First-principles data

Al1 Ge1 Hf4 in I422, #97
functional: DFT-r2SCAN
interband imaginary permittivity ε″ at 3 eV: 16
interband imaginary permittivity ε″ at 5 eV: 7.5

Pt2PdSn in P4/mmm
functional: DFT-r2SCAN
interband imaginary permittivity ε″ at 0.5 eV: 13
interband imaginary permittivity ε″ at 0.75 eV: 19
interband imaginary permittivity ε″ at 1 eV: 26
interband imaginary permittivity ε″ at 1.25 eV: 34
interband imaginary permittivity ε″ at 1.5 eV: 45
interband imaginary permittivity ε″ at 2 eV: 40

Al3 Ba2 Mg1 Sn4 in P-4m2, #115
functional: DFT-r2SCAN
interband imaginary permittivity ε″ at 0.5 eV: 22
interband imaginary permittivity ε″ at 0.75 eV: 22
interband imaginary permittivity ε″ at 1 eV: 15
interband imaginary permittivity ε″ at 1.25 eV: 14
interband imaginary permittivity ε″ at 1.5 eV: 15
interband imaginary permittivity ε″ at 2 eV: 24

Ga1 Mg5 Pt6 in Immm, #71
functional: DFT-r2SCAN
interband imaginary permittivity ε″ at 3 eV: 11
interband imaginary permittivity ε″ at 5 eV: 5.5

NbVNi2 in P4/mmm
functional: DFT-r2SCAN
interband imaginary permittivity ε″ at 0.5 eV: 55
interband imaginary permittivity ε″ at 0.75 eV: 60
interband imaginary permittivity ε″ at 1 eV: 53
interband imaginary permittivity ε″ at 1.25 eV: 48
interband imaginary permittivity ε″ at 1.5 eV: 38
interband imaginary permittivity ε″ at 2 eV: 19

Fe1 Ni2 S4 in Fd-3m, #227
functional: DFT-r2SCAN
interband imaginary permittivity ε″ at 3 eV: 8.1
interband imaginary permittivity ε″ at 5 eV: 2.9

Li2Ba2Cd in Immm
functional: DFT-r2SCAN
interband imaginary permittivity ε″ at 3 eV: 4.9
interband imaginary permittivity ε″ at 5 eV: 1.7

Mg1 Pd1 Pt1 in Pm, #6
functional: DFT-r2SCAN
interband imaginary permittivity ε″ at 0.5 eV: 58
interband imaginary permittivity ε″ at 0.75 eV: 51
interband imaginary permittivity ε″ at 1 eV: 36
interband imaginary permittivity ε″ at 1.25 eV: 29
interband imaginary permittivity ε″ at 1.5 eV: 25
interband imaginary permittivity ε″ at 2 eV: 15

B1 Ni2 Rh4 Zr2 in I4/mmm, #139
functional: DFT-r2SCAN
interband imaginary permittivity ε″ at 3 eV: 28
interband imaginary permittivity ε″ at 5 eV: 11

Al6 Ga12 V1 in R-3, #148
functional: DFT-r2SCAN
interband imaginary permittivity ε″ at 3 eV: 22
interband imaginary permittivity ε″ at 5 eV: 4.4

Ir3 La2 Pd1 Sb4 in P-4m2, #115
functional: DFT-r2SCAN
interband imaginary permittivity ε″ at 0.5 eV: 63
interband imaginary permittivity ε″ at 0.75 eV: 34
interband imaginary permittivity ε″ at 1 eV: 22
interband imaginary permittivity ε″ at 1.25 eV: 18
interband imaginary permittivity ε″ at 1.5 eV: 14
interband imaginary permittivity ε″ at 2 eV: 11

Pd5 Sn2 in Ibam, #72
functional: DFT-r2SCAN
interband imaginary permittivity ε″ at 0.5 eV: 92
interband imaginary permittivity ε″ at 0.75 eV: 45
interband imaginary permittivity ε″ at 1 eV: 23
interband imaginary permittivity ε″ at 1.25 eV: 17
interband imaginary permittivity ε″ at 1.5 eV: 15
interband imaginary permittivity ε″ at 2 eV: 16